Within r2SCAN+rVV10, H2 adsorbed on amorphous WO3 with 4.1 OH per nm² (a model of tungsten's native oxide), carrying the product of Mo(PhEt)2 → Mo(PhEt)* + PhEt (1.46 nm² cell) (remark: one patch of a glass that a learned potential made; the precursor's own reaction is doubtful) is found to have a closest H···O contact, H of the molecule to O of the surface of 2.49 angstrom and a sum of the Bader net atomic charges over the adsorbed molecule of 0.00 e.